Calculated properties

BiTaO4 in P-1, triclinic | r2SCAN+rVV10, without spin-orbit coupling, averaged at 300 K, over all directions | average effective mass of holes: 1.43 m₀
MgGa2SiN4 in Pmn21 | r2SCAN, averaged at 300 K, over all directions | average effective mass of holes: 1.23 m₀
TbFeO3 in Pnma, orthorhombic | r2SCAN+U+rVV10, without spin-orbit coupling, averaged at 300 K, over all directions | average effective mass of holes: 2.47 m₀
Nd3NS3 in Pnma, orthorhombic | r2SCAN+rVV10, without spin-orbit coupling, averaged at 300 K, over all directions | average effective mass of holes: 1.26 m₀
La3YO6 in Ia-3 | r2SCAN, averaged at 300 K, over all directions | average effective mass of holes: 1.95 m₀
MgCdGe2P4 in I-4, tetragonal | a calculation of effective masses (r2SCAN on HSE06's structure, without spin-orbit coupling) | average effective mass of holes: 0.51 m₀ | m_h* along the lightest direction: 0.40 m₀ | m_h* along the heaviest direction: 0.58 m₀ | hole DOS mass: 0.55 m₀ | splitting between the top two valence bands at the VBM: 0.16 eV | minimum energy spacing between the highest and second-highest valence bands near the band edge: 0.10 eV
chalcopyrite CuGaS2 in I-42d | r2SCAN, averaged at 300 K, over all directions | average effective mass of holes: 0.91 m₀ [experiment: hole mass = 0.69 m_e (chalcopyrite)]
ZnAlAsS in R3m, rhombohedral | r2SCAN, averaged at 300 K, over all directions | average effective mass of holes: 0.54 m₀
CuCdAlS3 in C2221, orthorhombic | r2SCAN, without spin-orbit coupling, averaged at 300 K, over all directions | average effective mass of holes: 2.49 m₀
Zn3TeS2 in Cc, monoclinic | r2SCAN+rVV10, without spin-orbit coupling, averaged at 300 K, over all directions | average effective mass of holes: 0.64 m₀
Cd3ZnS4 in P-43m | r2SCAN+rVV10, without spin-orbit coupling, averaged at 300 K, over all directions | average effective mass of holes: 0.92 m₀
alpha-CsSO2F | r2SCAN+rVV10, averaged at 300 K | average effective mass of holes: 7.61 m₀
NiO in Fm-3m | r2SCAN+U, without spin-orbit coupling, averaged at 300 K, over all directions | average effective mass of holes: 1.10 m₀ [experiment: hole mass = 6 m_e (rocksalt)]
HP3-SiS2 | r2SCAN, averaged at 300 K, over all directions | average effective mass of holes: 1.39 m₀
NaAlMo2O8 in C2/c, monoclinic | r2SCAN+rVV10, averaged at 300 K | average effective mass of holes: 6.61 m₀
Ca2SiS4 in Pnma, orthorhombic | r2SCAN, averaged at 300 K, over all directions | average effective mass of holes: 1.71 m₀